First-principles data

[DFT-HSE06] α-quartz SiO2 (P3221), S on O's site next to interstitial Cu, charge 0, spin 1/2, about C1 symmetry, nucleus: O with 2 Si at 1.61 to 1.66 Å, 2.86 Å from the atom with the most spin (remark: this charge is never the stable one): isotropic ¹⁷O hyperfine coupling a = -70.3 MHz, axial ¹⁷O hyperfine coupling b (A∥ = a + 2b) = -17.5 MHz, quadrupole coupling eQVzz/h of ¹⁷O = -4.33 MHz, field-gradient asymmetry η = 0.74, net spin on the atom (in its Voronoi cell) = 0.109 electrons, net s spin on the atom (in its PAW sphere) = 0.008 electrons
[rev-vdW-DF2] CH3OH* → CH2OH* + H* on Ru(0001) precovered with 2.9 PF3/nm², cell cross-section 1.02 nm^2 (remark: this method missed its lab check on clean surfaces' barriers; any barrier to entering the layer is left out): energy of the transition state relative to the gas-phase reactant = -0.22 eV
[HSE06 on r²SCAN geometries] non-crystalline In-Zn oxide of metal composition In:Zn = 1:2, O atom (bonded to 2 In and 2 Zn; 2.48 Å from the defect) at interstitial H (charge -1; as a hydroxyl; nearest metals Zn at 2.2 Å, In at 2.5 Å, Zn at 2.5 Å, Zn at 2.6 Å and Zn at 2.7 Å) (remark: such values missed their lab check; a learned potential made the glass; it may ionize in a larger cell; metals trap two of the electrons, and in HSE06 such forms are almost never as stable as charge +1; includes a lasting rearrangement of the glass): quadrupole coupling C_Q of ¹⁷O = 2.98 MHz
[DFT-r2SCAN] diffusion of the pair of substitutional Al and a vacancy on Si sites along the (211) twin boundary in C11b MoSi2 (remark: not checked against measurements): migration barrier (along [1-20]) = 1.69 eV, migration barrier (along [21-5]) = 1.69 eV, migration barrier in the easiest direction minus the bulk's = 1.09 eV